DFT results

DFT (r2SCAN) gives the neutral point defect Va(Nb) (site 2 of 3) in Nb10Si7 in P-31m, #162 (supercell of 34 atoms) (remark: doubtful: the average over energy may be far from the value at the Fermi level itself, and can even change the other way) a mean density of states in a window of roughly ±0.4 eV centred on EF of 0.474 states/eV per atom.